We ran DFT (r2SCAN) on the Ru-C pair (Ru on Cu's site and interstitial C) in Cu (Fm-3m) (108-site supercell, 3.10 Å apart, sharing 3 host neighbours, C beside 6 Cu) and found that its change in the relaxation volume on pairing is -0.5 Å³, its largest displacement of a host atom is 0.14 Å, its Bader charge of Ru is -0.23 e, its shortest Ru-Cu distance is 2.53 Å, its displacement of Ru off the lattice site is 0.04 Å and its Bader charge of C is -0.91 e.